First-principles data

Formula; System; Functional; Remark; Result
the reaction CH3CC* → CH3C* + C* on Rh(111); -; RPBE//rev-vdW-DF2; not checked against measurements; reaction energy with each species adsorbed separately -0.54 eV
otherwise bare Si(001)-(2×1); "reaction SiCl2* → SiCl* + Cl* (decomposition of an adsorbed fragment; the group's Cl moves to a surface Si atom that is two bonds from its site) bridging the two atoms of one dimer (Si and Si), A = 2.36 nm² per surface cell"; HSE06-D3(BJ)//r2SCAN+rVV10; "not checked against measurements; a state with two lone dangling bonds may have a lower, spin-polarized form"; Δ_rE 0.01 eV
OH-terminated amorphous HfO2 (6.7 OH nm⁻²); "reaction [C4H10O3P]H* + HfI4 → [C4H10O3P]HfI3* + HI at a full inhibitor layer of butylphosphonic acid (bound by BuPO3H2 + OH* → PC4H10O3* + H2O; 3.3 per nm²), A = 1.19 nm² per cell"; HSE06-D3(BJ)//r2SCAN+rVV10; "not checked against measurements; one patch of a glass that a learned potential made"; "adsorbed-product state energy with respect to the isolated reactants -1.22 eV; reaction energy to the fully separated products, referenced to the separated reactants -0.63 eV"
H2* → 2 H* on C2H5-precovered Ru(0001) (3.9 C2H5/nm²); in-plane cell area 1.02 nm²; r2SCAN+rVV10//rev-vdW-DF2; "not checked against measurements; an adsorbed state may be short-lived"; reaction energy with each species adsorbed separately -0.53 eV
clean (110) facet of Mo; "reaction MoO2Cl2 → MoO2Cl* + Cl* at a full inhibitor layer of hexanethiol (bound by HexSH → C6H13* + S* + ½ H2; 2.6 per nm²), less one molecule per cell,, A = 1.54 nm² per cell"; rev-vdW-DF2//r2SCAN+rVV10; not checked against measurements; adsorbed-product state energy with respect to the isolated reactants -4.31 eV
*TiHF → *TiH + *F on the N/Ti-terminated TiN(100) facet; -; r2SCAN+rVV10//rev-vdW-DF2; this method puts whole depositions too far uphill; reaction energy with each species adsorbed separately 1.39 eV
loss of one H atom from adsorbed SiHCl2 to the surface, forming SiCl2* and H*, on Si-terminated CoSi2(111); -; optB88-vdW//rev-vdW-DF2; not checked against measurements; reaction energy with each species adsorbed separately -0.09 eV
OH-terminated amorphous SiO2 (4.1 OH nm⁻²); "reaction [C5H13O2Si]* + Ru(tmm)(CO)3 → [C5H13O2Si]Ru(tmm)(CO)2* + CO (Ru(tmm)(CO)3 = tricarbonyl(trimethylenemethane)ruthenium) at a full inhibitor layer of trimethoxy(propyl)silane (bound by Si(nPr)(OMe)3 + H* → SiC5H13O2* + CH4O; 2.8 per nm²), less one molecule per cell,, A = 1.45 nm² per cell"; ωB97M-V//r2SCAN+rVV10; "not checked against measurements; one patch of a glass that a learned potential made; the slab has a lower form"; "adsorbed-product state energy with respect to the isolated reactants 0.60 eV; reaction energy to the fully separated products, referenced to the separated reactants 0.71 eV"
the reaction SiBrI3* → SiBrI2* + I* on Si-terminated C54-TiSi2(111); -; optB88-vdW//rev-vdW-DF2; not checked against measurements; reaction energy with each species adsorbed separately -1.19 eV
CH3CH2C(O)CHCCC + O → CH3CHC(O)CHCCC + OH reaction with all species adsorbed on Ir(211); -; r2SCAN+rVV10//rev-vdW-DF2; not checked against measurements; reaction energy with each species adsorbed separately -0.33 eV
otherwise clean Si(001)-2×1 with one Sb atom at the nearest like top-layer site not bonded to the site; reaction Cl* + H* → HCl(g) (recombinative desorption) at the two atoms of one dimer (Si-Cl and Si-H), A = 2.36 nm² per surface cell; RPBE//r2SCAN+rVV10; not checked against measurements; "reaction energy to the separated products 2.37 eV; surface reaction energy excluding product desorption 2.43 eV; energy of desorption of the gaseous product -0.06 eV"
amorphous WO3 with 4.1 OH per nm² (a model of tungsten's native oxide); "reaction O-H* + Hf(NMe2)4 → O-Hf(NMe2)3* + HNMe2 (Hf(NMe2)4 = tetrakis(dimethylamido)hafnium) at a full inhibitor layer of trimethoxy(propyl)silane (bound by Si(nPr)(OMe)3 + H* → SiC5H13O2* + CH4O; 2.0 per nm²), 1.46 nm² cell"; optB88-vdW//r2SCAN+rVV10; "not checked against measurements; one patch of a glass that a learned potential made"; reaction energy to the fully separated products, referenced to the separated reactants -0.73 eV
CH2CHCH* → C2H2* + CH2* step on Si-terminated RhSi(011), MnP prototype, with b < a < c; -; optB88-vdW//rev-vdW-DF2; not checked against measurements; reaction energy with each species adsorbed separately 0.67 eV
*CH3CH(CH3)NC(CH3)NC(CH3)CH3 → *CH3CH(CH3)NC(CH3)NC(CH2)CH3 + *H over Cu(111); -; optB88-vdW//rev-vdW-DF2; not checked against measurements; reaction energy with each species adsorbed separately -0.12 eV
OH-terminated amorphous TiO2 (4.1 OH nm⁻²); reaction O-H* + Mo(cht)(CO)3 → O-Mo(CO)3(cht·H)* (Mo(cht)(CO)3 = tricarbonyl(cycloheptatriene)molybdenum), A = 1.46 nm² per cell; ωB97M-V//r2SCAN+rVV10; "not checked against measurements; one patch of a glass that a learned potential made"; adsorbed-product state energy with respect to the isolated reactants -1.03 eV
splitting of CCHCHCHC* into CHCHC* and CHC* on Al-terminated γ-TiAl(110); -; rev-vdW-DF2; not checked against measurements; reaction energy with each species adsorbed separately 0.46 eV
Ge(111) with one Br on each top Ge atom; "etch step (*Ge)2GeBr2 + HBr(g) → (*Ge)GeBr3 + *GeH (HBr breaking the Ge-Ge back bond; once the site has reacted with 1 Br2), surface area of 1.25 nm² per cell"; r2SCAN+rVV10; "not checked against measurements; an adsorbed atom starts beneath the surface; includes the strain of a crowded layer; other bonds change too"; energy of the product relative to the separated reactants -1.76 eV
reaction cyclo[CH(Si)CHCHCHCH]* → (Cp)* + Si* on Si-terminated NiSi2(111); -; rev-vdW-DF2; not checked against measurements; reaction energy with each species adsorbed separately -0.17 eV
amorphous Si3N4 with 4.3 NH2 and 4.3 NH per nm²; reaction ZrCl4 → ZrCl3* + Cl*, 1.16 nm² cell; optB88-vdW//r2SCAN+rVV10; "not checked against measurements; its edge-sharing tetrahedra may be unusually reactive; one patch of a glass that a learned potential made; other bonds change too; the slab has a lower form"; adsorbed-product state energy with respect to the isolated reactants -1.97 eV
OH-terminated amorphous Al2O3 (7.2 OH nm⁻²); reaction Si2H6 → SiH2(SiH3)* + H*, A = 1.11 nm² per cell; optB88-vdW//r2SCAN+rVV10; "not checked against measurements; a product has no bond to the surface, and might desorb; one patch of a glass that a learned potential made; the slab has a lower form"; adsorbed-product state energy with respect to the isolated reactants -0.34 eV
the reaction SiH3OH* → SiH2OH* + H* on W(110); -; r2SCAN+rVV10//rev-vdW-DF2; not checked against measurements; reaction energy with each species adsorbed separately -0.40 eV
Na2Si2O5 in the amorphous state; reaction Si-O + H2O → Si-OH + H-O of one molecule with one Si-O bond, for one 1.57 Å Si–O bond chosen for a low-energy transition state, attacked Si bonded to 4 O, leaving O bonded to 1 Si and 3 Na at 119°, 119° and 120° to that bond; PBE0-D3(BJ) on r2SCAN+rVV10 geometries; "the same calculation in r2SCAN+rVV10 missed its lab check on reaction energies; a learned potential made the glass; other bonds change too; the search is unsure in glasses with a metal; the attacked bond doesn't fully break"; overall reaction energy from the free gas molecule and guest-free glass to the product (negative if downhill) -0.31 eV
*CH3CH2CH2CH3 → *CH3CH2CH2CH2 + *H on the Ni/Si-terminated NiSi(111) facet; -; optB88-vdW//rev-vdW-DF2; not checked against measurements; reaction energy with each species adsorbed separately -0.83 eV
a-C:H with 36 at.% H (modeled as C96H54); reaction C=C + HF → C(F)-CH of one molecule with one C=C bond, at one 1.32 Å bond picked as typical, with the attacked C bonded to 3 C, and the double bond's other C to 3 C at angles of 116° and 126° to the bond; PBE0-D3(BJ) on r2SCAN+rVV10 geometries; "the same calculation in r2SCAN+rVV10 missed its lab check on reaction energies; the glass is a bond-switching model"; overall reaction energy from the free gas molecule and guest-free glass to the product (negative if downhill) 0.55 eV